Within PBEsol+DMFT, S2 Se4 V2 Zr1 (C2) is found to have a largest lasting moment of a d shell in the paramagnet of 0.966 μB, a largest instantaneous moment of a d shell of 1.984 μB and a mass enhancement of the quasiparticles of 1.854.

Within SOGGA, TiCo4Ag3 (I4/mmm) is found to have a density of states within about 0.2 eV of the Fermi level of 1.181 states/eV per atom, a spin polarisation near the Fermi level of -66.69 % and a largest spin moment on one atom of 1.364 μB.